DFT results

dissociation of adsorbed HCN into adsorbed CH and N on F-precovered Ru(0001) (7.9 F atoms per nm²), in-plane cell area 1.02 nm²
functional: rev-vdW-DF2
remark: not checked against measurements
energy change of the surface reaction, each species adsorbed on its own: -1.29 eV

pristine Mo(110), reaction MoOCl4 → MoOCl3* + Cl* at a full inhibitor layer of pyridine (bound by pyridine → C5H4N* + ½ H2; 4.6 per nm²), less one molecule per cell,, A = 1.54 nm² per cell
functional: rev-vdW-DF2//r²SCAN+rVV10
remark: not checked against measurements; the inhibitors move aside, over an unknown barrier
ΔE, separated reactants → adsorbed products: -3.25 eV